First-principles data

* bare Cu(111) versus α-cristobalite SiO2(101) with 4.9 single silanols per nm², initial uptake of methoxo(methyl)bis(methylcyclopentadienyl)hafnium with no inhibitor, precursor supplied at 10 Pa: transition-state theory on optB88-vdW//r2SCAN+rVV10 (no better than guessing on published processes) (remark: r2SCAN+rVV10 missed its lab check on sticking probabilities; first steps on ideal surfaces, not a film's selectivity; the limits are for a further step that takes 1 s or no time; this approach missed its lab check on selectivity; uptake on Cu(111) may be too high) lower limit of log10 of the uptake rate on Cu(111) over that on hydroxylated cristobalite (150 °C) -10.3, lower limit of log10 of the uptake rate on Cu(111) over that on hydroxylated cristobalite (250 °C) -9.5, lower limit of log10 of the uptake rate on Cu(111) over that on hydroxylated cristobalite (350 °C) -8.0, upper limit of log10 of the uptake rate on Cu(111) over that on hydroxylated cristobalite (150 °C) -2.1, upper limit of log10 of the uptake rate on Cu(111) over that on hydroxylated cristobalite (250 °C) -2.9, upper limit of log10 of the uptake rate on Cu(111) over that on hydroxylated cristobalite (350 °C) -2.5